According to HLE17, orthorhombic P₂Rb₂Si (Ibam, no. 72) has a mh* (harmonic average over directions) of 1.238 m0.

At the PBEsol level, triclinic InPS₂Se₂ (P1, no. 1) (remark: doubtful) shows a mh* (harmonic average over directions) of 0.726 m0.

At the r2SCAN level, tetragonal LiLuS₂ (I4₁/amd, no. 141) shows a mh* (harmonic average over directions) of 0.565 m0.

At the PBEsol level, tetragonal BaCsSb (P4/nmm, no. 129) shows a mh* (harmonic average over directions) of 0.835 m0, a polycrystalline shear modulus in the Voigt-Reuss-Hill approximation of 5.03 GPa, a Hill Young's modulus EH of 13.34 GPa, a second-order elastic constant C11 of 22.30 GPa and a second-order elastic constant C12 of 3.41 GPa.